| compound | space group | system | method | net magnetic moment μ [μ_B/atom] |
|---|---|---|---|---|
| Mn-Co-Ni compound Mn4Co3Ni | Amm2 | cell parameters taken from Ti4Co3Ni | PBEsol | 2.21 |